Calculated properties

## Sr3Ga4 (Immm, no. 71), (010) surface, 11.8 Å slab
DFT-HSE06 results
density of states within about 0.2 eV of the Fermi level: 0.560 states/eV per atom

## SnTe3 (P4/mmm), (110) surface, 18.9 Å film
DFT (LDA) results
remark: doubtful
work function: 4.7 eV